Simulation summary

MACE-MPA-0 (machine-learned potential) gives the (100) face of zirconium dioxide (space group P4_2/nmc) (14.3 Å film) a surface energy of 0.80 J/m2. In experiments on ZrO2 (tetragonal, P42/nmc), the mean surface energy is 0.9 J/m² (powder, nanostructure, surface enthalpy, nanocrystalline, area from XRD crystallite size, oxide melt solution calorimetry). PET-MAD-S 1.6 (machine-learned potential) predicts that the (010) face of NiPtSi2 (space group Pmc2_1) (11.6 Å film) has a surface energy of 2.28 J/m2.